Calculated properties

We ran PET-OMat-S (machine-learned potential) on trigonal Ba2CrMnO6 (P-3m1, No. 164) (+2% isotropic strain within the (0001) plane) and found that its strain-induced change in total energy is 6.504 meV/atom and its mean in-plane stress σ∥ (positive = tensile) is 3.578 GPa.

We ran DFT-PBEsol on rhombohedral Ag2Cu2Al (R3m, No. 160) (uniaxial strain ε = +3.6% along [0001]) and found that its strain-induced change in total energy is 7.522 meV/atom.